Q: What does PBEsol give for Zr2VCN2 (space group I4mm) (remark: doubtful)?
A: The DOS near EF (about ±0.2 eV) is 0.545 states/eV per atom, the G_VRH is 158.3 GPa, the Young's modulus E in the Hill approximation is 395.1 GPa, the second-order elastic constant C11 is 466.1 GPa, the second-order elastic constant C12 is 202.2 GPa and the second-order elastic constant C13 is 114.8 GPa.

Task: estimate the PET-MAD-S 1.6 (machine-learned potential) result for YAlN2 (space group P3m1).
Answer: formation energy from the elements -1.44 eV atom⁻¹